LAK with a full core hole on r²SCAN geometries predicts that an O atom (neighbours Ga at 1.81 Å (which has 4 O), Ga at 1.83 Å (4 O), In at 2.18 Å (6 O)) in amorphous InGaZnO4 of low density (5.53 g/cm³) (defect-free, quenched sample 5, 1 eV broadening, energy scale calibrated to ZnO's measured peak) (remark: not checked against measurements; a learned potential made the glass) has an oxygen K-edge photoabsorption cross section at peak 1 of 3 of 0.81 Mb, a peak absorption cross section at the oxygen K edge (2nd peak out of 3) of 1.00 Mb and an O K-edge XANES peak cross-section (peak 3 of 3) of 0.37 Mb.